DFT results

Compound & Space group & Functional & Calculated smallest direct gap [eV] \\
\hline
BiSbSe$_{3}$ & C2/m & PBEsol+D3 & 0.540 \\